V2Fe4Ni3Pt3 (I4/mmm, #139) was studied in optPBE-vdW, where its net magnetization equals 1.00 Bohr magnetons per atom.
Zr2Ni2Ag (P4/mbm, #127) was studied in PBEsol, where its formation energy equals -0.40 eV per atom.
A Pb-for-Al substitution (Pb_Al) in ScAgCuAl (F-43m, #216) (1 in 8) was studied in PET-MAD-S 1.6 (machine-learned potential), where its ΔE_sub equals 0.61 eV.
A Pb-for-Ba substitution (Pb_Ba) in BaSc2ZrO6 (Pmn21, #31) (1 in 4) was studied in M08-SO, where its calculated maximum bandgap in the neighbourhood of the Fermi energy equals 7.737 eV and its calculated energy gap between occupied and unoccupied states equals 7.737 eV.
Within HSE06, Sb substituting for P in Ag5PO4Te (P4/nmm) (1 in 4) is found to have a calculated maximum bandgap in the neighbourhood of the Fermi energy of 1.122 eV and a calculated energy gap between occupied and unoccupied states of 1.122 eV.
Within BEEF-vdW, LaCdIn2Al4 (P4/mmm, #123) is found to have a N(E) within ~0.4 eV of EF of 0.442 states/eV per atom.
A (10-10) slab of Li3LaAs2 (P-3m1, #164) (18.7 Å film) was studied in HSE12s, where its calculated direct gap Eg,dir equals 0.838 eV.
Within PBEsol, a (100) slab of HfPdCuSi2 (I-4m2, #119) (7.5 Å film) is found to have a WF of 4.33 eV.